compound & system & theory & remark & q_IAO(O) in the ground state [e] \\
\hline
amorphous HfO2 on amorphous SiO2 & O atom (bonded to 1 Si at 1.64 Å and 2 Hf at 2.19 to 2.22 Å; 4.5 Å from the defect's centre; 0.9 Å into the amorphous HfO2 from the interface) at an O vacancy (charge 0; 3.1 Å into the amorphous SiO2 from the interface) in a stack & HSE06 & one small model of the interface & -0.85 \\
SiO2 on 4H-SiC(11-20) & O atom (bonded to 2 Si at 1.63 to 1.64 Å with an angle of 138°; 2.7 Å from the defect's centre; 3.7 Å into the amorphous SiO2 from the interface) at interstitial C (charge 0; 4.7 Å into the amorphous SiO2 from the interface) in a stack & HSE06 & one small model of the interface & -0.91 \\
SiO₂ on (110)-oriented Si & O atom (bonded to 2 Si at 1.62 to 1.63 Å with an angle of 146°; 5.5 Å into the amorphous SiO2 from the interface) in a stack & HSE06 & one small model of the interface & -0.91 \\
amorphous Hf₀.₅Zr₀.₅O₂ film on amorphous SiO₂ & O atom (bonded to 2 Zr at 2.05 to 2.37 Å and 2 Hf at 2.17 to 2.30 Å; 5.6 Å into the amorphous Hf0.5Zr0.5O2 from the interface) in a stack & HSE06 & one small model of the interface & -0.79 \\
Al₂O₃/cation-terminated In₀.₅Ga₀.₅As(001) & O atom (bonded to 3 Al at 1.83 to 1.90 Å; 2.6 Å from the defect's centre; 4.1 Å into the amorphous Al2O3 from the interface) at an O vacancy (charge 0; 5.8 Å into the amorphous Al2O3 from the interface) in a stack & HSE06 & one small model of the interface; the alloy is an ordered stand-in & -0.88 \\
Al-incorporated HfO₂/SiO₂ on Si(001) & O atom (bonded to 1 Si at 1.60 Å and 1 Hf at 1.99 Å with an angle of 129°; 2.4 Å into the amorphous SiO2 from the SiO2/HfO2 interface nearest the channel's upper face) in a stack & HSE06 & one small model of the interface & -0.87 \\
polar-oriented Al₀.₂₅Ga₀.₇₅N with SiO₂ overlayers & O atom (bonded to 1 Si at 1.59 Å and 1 Ga at 1.78 Å with an angle of 125°; 1.0 Å into the amorphous SiO2 from the interface at the metal face (0001) of Al0.25Ga0.75N) in a stack & HSE06 & one small model of the interface & -0.89 \\
amorphous SiO₂ film on amorphous InGaZnO₄ & O atom (bonded to 1 H at 0.99 Å, 1 Ga at 1.89 Å, 1 In at 2.15 Å and 1 Zn at 2.27 Å; bonded to the added H; 1.4 Å into the amorphous InGaZnO4 from the interface) at an O vacancy with added 2 H (charge +2; 1.0 Å into the amorphous SiO2 from the interface) in a stack & HSE06 & one small model of the interface; includes a wider rearrangement of the stack & -0.81 \\
amorphous Al₂O₃ film on amorphous InGaZnO₄ & O atom (bonded to 1 Ga at 1.85 Å and 2 Zn at 1.90 to 1.95 Å; 4.6 Å from the defect's centre; 1.7 Å into the amorphous InGaZnO4 from the interface) at an O vacancy with added N (charge -1; 2.5 Å into the amorphous InGaZnO4 from the interface) in a stack & HSE06 & one small model of the interface; includes a wider rearrangement of the stack & -1.13 \\
amorphous HfO₂ film on amorphous Al₂O₃ & O atom (bonded to 1 Al at 1.83 Å and 3 Hf at 2.12 to 2.30 Å; 2.6 Å from the defect's centre; 0.6 Å into the amorphous HfO2 from the interface) at an O vacancy (charge -2; 0.5 Å into the amorphous Al2O3 from the interface) in a stack & HSE06 & one small model of the interface & -0.79 \\
amorphous HfO₂ film on amorphous In₂O₃ & O atom (bonded to 3 Hf at 1.99 to 2.14 Å; 5.3 Å into the amorphous HfO2 from the interface) in a stack & HSE06 & one small model of the interface & -0.78 \\